First-principles data

LaZn2In (space group Pmma), Cd substituting for In, 1 in 8 by r²SCAN => lattice constant a 5.373 Å, lattice constant b 4.277 Å, lattice constant c 7.740 Å, mean distance from the doped site to its 4 nearest neighbours 2.921 Å, change in volume per atom -0.292 %
Rb4Au2SbBi (space group Amm2), Mn substituting for Au, 1 in 8 by r²SCAN => lattice constant a 6.902 Å, lattice constant b 11.11 Å, lattice constant c 8.096 Å, mean distance from the doped site to its 2 nearest neighbours 2.687 Å, change in volume per atom -0.290 %
BiGe5La8 (space group I-4, no. 82), Si at the Ge position (Si_Ge) (site 1 of 2), 1/10 substitution by r²SCAN => lattice constant a 9.498 Å, lattice constant c 9.434 Å, mean distance from the doped site to its 8 nearest neighbours 3.250 Å, change in volume per atom -0.090 %
Ag13Bi6Mn2O18 (space group R3m, no. 160), distant pair by PBEsol => lattice constant a 10.41 Å, lattice constant c 19.21 Å, shortest distance between the two Mn atoms 3.037 Å